First-principles data

Ba2Sb (Fm-3m), on the lattice of Ba2As by r2SCAN-L -> DOS within ~0.2 eV of EF 0.708 states/eV per atom, average Fermi velocity 3.499 10⁵ m/s
Ag2 Rh3 Sb1 (No. 164) by HSE06 hybrid DFT -> DOS within ~0.2 eV of EF 0.541 states/eV per atom
Ba1 Ni2 P2 (No. 139) by HSE06 hybrid DFT -> DOS within ~0.2 eV of EF 0.455 states/eV per atom
Mo4 Pd1 (No. 69) by GGA-PBEsol -> DOS within ~0.2 eV of EF 0.663 states/eV per atom
Al3 Pd2 Y1 (No. 191) by HISS -> DOS within ~0.2 eV of EF 0.353 states/eV per atom, Hill shear modulus 75.35 GPa, Young's modulus (Voigt–Reuss–Hill average) 187.7 GPa, c11 205.7 GPa, c12 68.04 GPa, c13 75.19 GPa
Ir1 Ti5 (No. 123) by HSE06 hybrid DFT -> DOS within ~0.2 eV of EF 0.791 states/eV per atom
Ca2 Cu3 Y1 (No. 123) by HSE06 hybrid DFT -> DOS within ~0.2 eV of EF 0.596 states/eV per atom
SrZnGa4 (P6/mmm) by r2SCAN meta-GGA -> DOS within ~0.2 eV of EF 0.401 states/eV per atom, direction-averaged Drude plasma frequency 6.768 eV, intraband plasma frequency ωp (E ∥ ab) 7.717 eV, c-axis unscreened plasma energy 4.276 eV, product of resistivity and electron mean free path, averaged over directions 11.25 10⁻¹⁶ Ω m², bulk resistivity × MFP, basal plane 9.152 10⁻¹⁶ Ω m²
NbNiGe (F-43m), on the lattice of NbNiSn by r2SCAN meta-GGA -> DOS within ~0.2 eV of EF 1.092 states/eV per atom, average Fermi velocity 2.611 10⁵ m/s, highest spin moment of any atom 0.000 μB, direction-averaged Drude plasma frequency 3.648 eV, product of resistivity and electron mean free path, averaged over directions 10.80 10⁻¹⁶ Ω m²
zirconium monosulfide (No. 129), biaxially strained by +1.6% in the (110) plane, cell otherwise fixed by TM -> DOS within ~0.2 eV of EF 0.699 states/eV per atom, strain energy Es 8.946 meV atom⁻¹, mean in-plane stress σ∥ (positive = tensile) 4.764 GPa
Cd1 Cu3 O4 (No. 160) by vdW-DF3-opt2 -> DOS within ~0.2 eV of EF 0.957 states/eV per atom
Cd1 I4 Nb1 (No. 12) by HISS -> DOS within ~0.2 eV of EF 0.243 states/eV per atom
CrB-type calcium monosilicide, ε_[100] = -1%, uniaxial by GGA-PBEsol -> DOS within ~0.2 eV of EF 0.481 states/eV per atom, average Fermi velocity 3.779 10⁵ m/s, direction-averaged Drude plasma frequency 3.091 eV, product of resistivity and electron mean free path, averaged over directions 23.69 10⁻¹⁶ Ω m², strain energy Es 0.590 meV atom⁻¹, uniaxial stress (tension positive) -0.828 GPa
Ge2 La2 Sc1 (No. 71) by mBEEF -> DOS within ~0.2 eV of EF 0.876 states/eV per atom
C3 N1 Ru2 Ti2 (No. 65) by HSE06 hybrid DFT -> DOS within ~0.2 eV of EF 0.375 states/eV per atom
Ga1 Ta1 Ti1 Zn1 (No. 119) by r2SCAN meta-GGA -> DOS within ~0.2 eV of EF 0.537 states/eV per atom, average Fermi velocity 4.578 10⁵ m/s, direction-averaged Drude plasma frequency 4.855 eV, intraband plasma frequency ωp (E ∥ ab) 5.441 eV, c-axis unscreened plasma energy 3.391 eV, product of resistivity and electron mean free path, averaged over directions 10.65 10⁻¹⁶ Ω m²